Computed values

Calculations on a neutral H interstitial in Mo5Nb2Ta (I4/mmm, No. 139) (periodic cell with 32 atoms) with HSE06 hybrid DFT yield a density of states within about 0.4 eV of the Fermi level of 0.438 states/eV per atom.

With optB88-vdW, we obtain for a neutral Pt monovacancy (next to 12 Mo) in Pt3Mo8W (P2/m, No. 10) (periodic cell with 24 atoms) a density of states within about 0.4 eV of the Fermi level of 0.919 states/eV per atom.